DFT results

Crystal & System & Method & Near-Fermi-level density of states (DOS, window half-width ≈ 0.2 eV) [states/eV per atom] \\
\hline
nisbite (NiSb$_{2}$) & (0 1 0) surface, 15.7-Å-thick slab & r2SCAN+rVV10 & 0.441 \\